Computed values

r²SCAN predicts that SrSn2Te3 (Immm) has a wavenumber of the lowest-lying optical phonon at the Brillouin zone centre (negative if imaginary) of -50.65 cm⁻¹.
GGA-PBEsol predicts that KAg3HfTe4 (potassium silver hafnium telluride) (No. 215) has a wavenumber of the lowest-lying optical phonon at the Brillouin zone centre (negative if imaginary) of 37.64 cm⁻¹, an average high-frequency dielectric constant of 6.142, a zero-frequency electronic refractive index (directional average) of 2.478 and a Δn (ne − no) of 0.000.
MACE-MPA-0 (machine-learned potential) gives Ga3SbAs4 (No. 156) a wavenumber of the lowest-lying optical phonon at the Brillouin zone centre (negative if imaginary) of 12.78 cm⁻¹.
PET-OMat-S+D3(BJ) (machine-learned potential) gives Zr2SnSe6 (zirconium tin selenide) (No. 162) a wavenumber of the lowest-lying optical phonon at the Brillouin zone centre (negative if imaginary) of 44.57 cm⁻¹.
SevenNet-0 (machine-learned potential) gives rutile NiF2 (No. 136) a wavenumber of the lowest-lying optical phonon at the Brillouin zone centre (negative if imaginary) of 71.24 cm⁻¹.
GGA-PBEsol predicts that ε-FeSi (P213) (at 4 GPa) has a wavenumber of the lowest-lying optical phonon at the Brillouin zone centre (negative if imaginary) of 216.4 cm⁻¹.
GGA-PBEsol predicts that HfTaW2Ge2 (hafnium tantalum tungsten germanide) (No. 99) has a wavenumber of the lowest-lying optical phonon at the Brillouin zone centre (negative if imaginary) of 76.41 cm⁻¹.
GGA-PBEsol gives intermetallic Ir8Fe (No. 139) a wavenumber of the lowest-lying optical phonon at the Brillouin zone centre (negative if imaginary) of 119.2 cm⁻¹.
PET-OMat-S (machine-learned potential) predicts that RbFeF6 (R-3) has a wavenumber of the lowest-lying optical phonon at the Brillouin zone centre (negative if imaginary) of 61.53 cm⁻¹.
PET-OMat-S (machine-learned potential) gives NbW4V5 (P4/mmm) a wavenumber of the lowest-lying optical phonon at the Brillouin zone centre (negative if imaginary) of 33.94 cm⁻¹.
rVV10 predicts that C7H6N4Te3 (P-1) has a wavenumber of the lowest-lying optical phonon at the Brillouin zone centre (negative if imaginary) of 27.06 cm⁻¹.
MACE-MPA-0 (machine-learned potential) gives Sr2SnGeO6 (C2/m) a wavenumber of the lowest-lying optical phonon at the Brillouin zone centre (negative if imaginary) of 64.67 cm⁻¹.
GGA-PBEsol gives intermetallic Sc4RuPd2Zn (No. 166) a wavenumber of the lowest-lying optical phonon at the Brillouin zone centre (negative if imaginary) of 87.89 cm⁻¹.
GGA-PBEsol predicts that intermetallic WNi5Al4 (No. 123) has a wavenumber of the lowest-lying optical phonon at the Brillouin zone centre (negative if imaginary) of 80.60 cm⁻¹.
GGA-PBEsol predicts that Y2PN2 (No. 139) has a wavenumber of the lowest-lying optical phonon at the Brillouin zone centre (negative if imaginary) of 105.3 cm⁻¹.
PET-OMat-S (machine-learned potential) gives intermetallic V4Re5 (No. 139) a wavenumber of the lowest-lying optical phonon at the Brillouin zone centre (negative if imaginary) of 95.22 cm⁻¹.
MACE-MPA-0 (machine-learned potential) predicts that Sr2PtNi3 (R-3m) has a wavenumber of the lowest-lying optical phonon at the Brillouin zone centre (negative if imaginary) of 74.42 cm⁻¹.
GGA-PBEsol gives intermetallic Ti4CdAg (No. 59) a wavenumber of the lowest-lying optical phonon at the Brillouin zone centre (negative if imaginary) of 70.17 cm⁻¹.
WC predicts that Ga2BN3 (Imm2) has a wavenumber of the lowest-lying optical phonon at the Brillouin zone centre (negative if imaginary) of 175.2 cm⁻¹.
HSE06+D3(BJ) predicts that C2H5N7O4 (No. 14) (at 1.5 GPa) has a wavenumber of the lowest-lying optical phonon at the Brillouin zone centre (negative if imaginary) of 46.75 cm⁻¹.
SevenNet-l3i5 (machine-learned potential) gives PbPtN (lead platinum nitride) (No. 131) a wavenumber of the lowest-lying optical phonon at the Brillouin zone centre (negative if imaginary) of -26.21 cm⁻¹.
GGA-PBEsol gives GdCo2Ge2 (gadolinium cobalt germanide) (No. 139) (remark: not the ground state) a wavenumber of the lowest-lying optical phonon at the Brillouin zone centre (negative if imaginary) of 118.9 cm⁻¹.
GGA-PBEsol gives Hf5Au3 (P4/mmm) a wavenumber of the lowest-lying optical phonon at the Brillouin zone centre (negative if imaginary) of 43.60 cm⁻¹.
MACE-MPA-0 (machine-learned potential) gives Pb3TaHf2O9 (P-3m1) a wavenumber of the lowest-lying optical phonon at the Brillouin zone centre (negative if imaginary) of -55.97 cm⁻¹.
SevenNet-l3i5 (machine-learned potential) predicts that CuInOTe (No. 129) has a wavenumber of the lowest-lying optical phonon at the Brillouin zone centre (negative if imaginary) of -36.75 cm⁻¹.
PET-OMAD-S (machine-learned potential) predicts that Zn7MgSe7Te (No. 156) has a wavenumber of the lowest-lying optical phonon at the Brillouin zone centre (negative if imaginary) of 21.08 cm⁻¹.
PET-OMat-S+D3(BJ) (machine-learned potential) gives C4H5N3Se (No. 2) a wavenumber of the lowest-lying optical phonon at the Brillouin zone centre (negative if imaginary) of 30.47 cm⁻¹.
PET-OMAD-S (machine-learned potential) predicts that Cs2Se5 (cesium selenide) (No. 12) has a wavenumber of the lowest-lying optical phonon at the Brillouin zone centre (negative if imaginary) of 20.08 cm⁻¹.
HSE gives ZrRuCoIn (F-43m) a wavenumber of the lowest-lying optical phonon at the Brillouin zone centre (negative if imaginary) of 193.6 cm⁻¹.
GGA-PBEsol predicts that HfNb4 (C2/m) has a wavenumber of the lowest-lying optical phonon at the Brillouin zone centre (negative if imaginary) of 60.79 cm⁻¹.
MACE-MPA-0 (machine-learned potential) gives LaY2Sc3O9 (lanthanum yttrium scandium oxide) (No. 8) a wavenumber of the lowest-lying optical phonon at the Brillouin zone centre (negative if imaginary) of 35.61 cm⁻¹.
GGA-PBEsol gives LiF2H (R-3m) (+1.5% biaxial strain in the (11-20) plane) a wavenumber of the lowest-lying optical phonon at the Brillouin zone centre (negative if imaginary) of 147.6 cm⁻¹, an average high-frequency dielectric constant of 1.927 and a zero-frequency electronic refractive index (directional average) of 1.388. In experiments on unstrained LiF2H (R-3m), the refractive index is 1.408 (at 589 nm, greatest principal value).